First-principles data

| compound | symmetry | system | method | calculated direct gap Eg,dir [eV] | expt. |
|---|---|---|---|---|---|
| Al2GeSiO7 (010) | No. 8 | 11.8 Å film | HSE06@PBE | 4.881 | - |
| ZB InAs (110) | - | 13.1 Å film | HSE06+D3(BJ) | 1.078 | bulk InAs (F-43m): band gap = 0.35 eV (bulk) |